Simulation summary

At the WC level, a (100) slab of MgCd2S3 (space group Cmc2_1) (12.2 Å film) (remark: doubtful: it includes the strain energy of another functional's geometry) shows an E_surf of 0.47 J/m^2. At the DFT (PBEsol) level, a (101) slab of NiAlNO (space group P4/nmm) (9.4 Å film) shows an E_surf of 0.73 J/m^2. At the DFT-LDA level, a (11-20) slab of Ta4Al2CN (space group P-3m1) (6.0 Å film) (remark: doubtful: it includes the strain energy of another functional's geometry) shows an E_surf of 3.00 J/m^2. According to DFT (PBEsol), the (001) surface of Ag2S (space group P212121) (10.6 Å film) has an E_surf of 0.45 J/m^2. According to r2SCAN+SOC, a (10-11) slab of AlB2-type hafnium diboride (space group P6/mmm) (10.6 Å film) (remark: doubtful: it includes the strain energy of another functional's geometry) has an E_surf of 3.07 J/m^2. At the r2SCAN+rVV10 level, a (010) slab of CaNi2P4 (space group Fddd) (6.9 Å film) shows an E_surf of 1.26 J/m^2. According to DFT (PBEsol), a (010) slab of CrCo5 (space group Cm) (3.7 Å film) (remark: doubtful) has an E_surf of 3.12 J/m^2. At the mBEEF level, a (11-20) slab of ScPbIO6 (space group P312) (10.7 Å film) (remark: doubtful: it includes the strain energy of another functional's geometry) shows an E_surf of 1.01 J/m^2. According to DFT (PBEsol), the (010) surface of CaMg2Cu2 (space group C2/m) (8.1 Å film) has an E_surf of 0.96 J/m^2. At the r2SCAN meta-GGA level, a (100) slab of SrAg2Al2 (space group I4/mmm) (4.3 Å film) shows an E_surf of 0.95 J/m^2. At the HSE06 hybrid DFT level, a (110) slab of GdAu2In (space group Fm-3m) (9.8 Å film) (remark: doubtful: it includes the strain energy of another functional's geometry) shows an E_surf of 0.99 J/m^2. According to r2SCAN meta-GGA, the (110) surface of V2RhPt3 (space group Pmm2) (8.7 Å film) has an E_surf of 2.22 J/m^2.